Simulation summary

r2SCAN + T-matrix run on 3C-SiC (space group F-43m), Mo on Si's site, charge +2 (remark: not checked against measurements; the defect's scattering is probably a little low; a weak resonance can come from the cell's size) finished: phonon-scattering resonance frequency f_res = 5.4 THz